Simulation summary

Crystal & Case & Method & Wavenumber below which vibrational modes carry 50% of the heat current [cm-1] & Wavenumber below which vibrational modes carry 90% of the heat current [cm-1] \\
\hline
chalcopyrite CuGaTe$_{2}$ & evaluated at temperature T = 300 K & r2SCAN+rVV10 & 34 & 75 \\
delta-BiB$_{3}$O$_{6}$ & evaluated at temperature T = 600 K & DFT-r2SCAN & 158 & 628 \\